According to DFT (r2SCAN), barium chromium nitride (BaCrN3) (Cmcm, #63) has a volume per atom of 15 Å^3/atom.
At the DFT (r2SCAN) level, the Ti-Cu-Ag compound TiCu4Ag (F-43m, #216) shows a volume per atom of 13 Å^3/atom.
According to DFT (r2SCAN), NaGdCu6O8 (Pm-3) has a volume per atom of 11 Å^3/atom.
According to DFT (r2SCAN), MgRhIn3 (Cmcm) has a volume per atom of 21 Å^3/atom.
According to DFT (r2SCAN), MgIrPd2B (P4/mmm) has a volume per atom of 14 Å^3/atom.
According to r²SCAN+rVV10, silver zirconium chloride (Ag3ZrCl7) (Cm, #8) has a volume per atom of 26 Å^3/atom.
According to DFT (r2SCAN), YAgSnS4 (Imma) has a volume per atom of 24 Å^3/atom.
According to DFT (r2SCAN), Sc4IrAu2Zn (R-3m) has a volume per atom of 18 Å^3/atom.
At the DFT (r2SCAN) level, the Ti-Au-Sn compound Ti5AuSn3 (Ima2, #46) shows a volume per atom of 19 Å^3/atom.
At the r²SCAN+rVV10 level, francium lithium arsenide (FrLi2As) (Pmmn, #59) shows a volume per atom of 27 Å^3/atom.
According to DFT (r2SCAN), MnAmOTe2 (C2/m) has a volume per atom of 22 Å^3/atom.
At the DFT (r2SCAN) level, the Ag-Zn compound Ag6Zn (R-3m, #166) shows a volume per atom of 17 Å^3/atom.